Simulation summary

r²SCAN+rVV10 run on HgIn2SiSe4S2 in P-4 finished: rigidity modulus = 13 GPa, E-modulus = 34 GPa
LDA run on SmNi4P2 in Pnnm finished: rigidity modulus = 90 GPa, E-modulus = 233 GPa
r2SCAN run on BiMg2ScMo6O24 in P21 finished: rigidity modulus = 22 GPa, E-modulus = 48 GPa
r2SCAN run on Sc10C4O7 in P-1 finished: rigidity modulus = 116 GPa, E-modulus = 279 GPa
r2SCAN run on CsSc4S6 in P2/m finished: rigidity modulus = 25 GPa, E-modulus = 62 GPa
r2SCAN run on KHf2S4 in P21/m finished: rigidity modulus = 23 GPa, E-modulus = 59 GPa
r2SCAN run on copper aluminum ditelluride (CuAlTe2) in P-4m2 finished: rigidity modulus = 27 GPa, E-modulus = 70 GPa
r2SCAN run on Pd7Al in Fm-3m finished: rigidity modulus = 50 GPa, E-modulus = 139 GPa
r2SCAN run on MgGe(SO4)3 in R3c finished: rigidity modulus = 35 GPa, E-modulus = 92 GPa
r²SCAN+U+rVV10 run on lithium orthovanadate (Li3VO4) in Pmn21 finished: rigidity modulus = 36 GPa, E-modulus = 93 GPa
r2SCAN run on Hf3TeO8 in P21/c finished: rigidity modulus = 32 GPa, E-modulus = 86 GPa
r2SCAN run on cubic perovskite BaMoO3 in Pm-3m finished: rigidity modulus = 96 GPa, E-modulus = 245 GPa [expt.: shear modulus 94 GPa (cubic perovskite)]
r2SCAN run on CaTi5O11 in Pnma finished: rigidity modulus = 74 GPa, E-modulus = 194 GPa
r2SCAN run on Ba2HfSnO6 in P4/mmm finished: rigidity modulus = 106 GPa, E-modulus = 261 GPa
r²SCAN+U run on Tl2Ba5Mn5(SO4)12 in P1 finished: rigidity modulus = 26 GPa, E-modulus = 62 GPa
r²SCAN+rVV10 run on Cs2ZrSnTe4 in P2/c finished: rigidity modulus = 17 GPa, E-modulus = 44 GPa
r²SCAN+U run on LiSr8Cu3(AsO4)7(SO4) in Pm finished: rigidity modulus = 20 GPa, E-modulus = 53 GPa
r2SCAN run on LaHf2N3 in P63mc finished: rigidity modulus = 132 GPa, E-modulus = 329 GPa
r2SCAN run on BaAu2O4 in Cmmm finished: rigidity modulus = 26 GPa, E-modulus = 70 GPa
r2SCAN run on Hf2TaC2N in P63/mmc finished: rigidity modulus = 209 GPa, E-modulus = 503 GPa
r²SCAN+rVV10 run on PdAuTl3 in P3m1 finished: rigidity modulus = 10 GPa, E-modulus = 30 GPa
r2SCAN run on La3Y2Al3O12 in Ia-3d finished: rigidity modulus = 70 GPa, E-modulus = 181 GPa
r²SCAN+rVV10 run on K3AgSn3Se8 in P4/nbm finished: rigidity modulus = 13 GPa, E-modulus = 32 GPa
r2SCAN run on Nb2PSe2 in R-3m finished: rigidity modulus = 23 GPa, E-modulus = 58 GPa
r²SCAN+U+rVV10 run on CuTcO4 in Pbcn finished: rigidity modulus = 18 GPa, E-modulus = 50 GPa
r2SCAN run on SrCo3Rh3As4 in P-6m2 finished: rigidity modulus = 72 GPa, E-modulus = 188 GPa
r2SCAN run on Ni7Be5 in P-3m1 finished: rigidity modulus = 99 GPa, E-modulus = 256 GPa
r²SCAN+rVV10 run on Sr2MgN2 in P21/m finished: rigidity modulus = 29 GPa, E-modulus = 74 GPa
r2SCAN run on Os4ZnAl6Si in P21 finished: rigidity modulus = 123 GPa, E-modulus = 309 GPa
r2SCAN run on Cd2Ti4N3 in P-6m2 finished: rigidity modulus = 96 GPa, E-modulus = 240 GPa
r2SCAN run on MoOs3Al2 in P-3m1 finished: rigidity modulus = 145 GPa, E-modulus = 373 GPa
r²SCAN+rVV10 run on RuTeSe in P213 finished: rigidity modulus = 93 GPa, E-modulus = 227 GPa